When a slab of Pca2_1 Hf$_{0.5}$Zr$_{0.5}$O$_2$(111) in contact on both sides with the (111) surface of short-circuited platinum electrodes (6 cation planes thick, ordered alloy, fcc Pt strained to fit the film, abrupt single-domain model, polarization counted from cubic fluorite, with 1/2 O removed and 1/2 N added for each outermost cation at its top interface, polarized away from the top interface, at the interface that the polarization points toward) is calculated with r²SCAN+rVV10 (remark: not checked against measurements), the surface density of contacts between the film's O and the electrode's Pt is 6.6 per nm², the shortest O(film)–Pt(electrode) distance is 2.06 angstrom, the mean separation of film O and electrode Pt atoms in contact across the interface is 2.13 angstrom, the surface density of contacts between the film's Hf and the electrode's Pt is 13.3 per nm², the shortest Hf(film)–Pt(electrode) distance is 2.80 angstrom and the mean separation of film Hf and electrode Pt atoms in contact across the interface is 3.24 angstrom.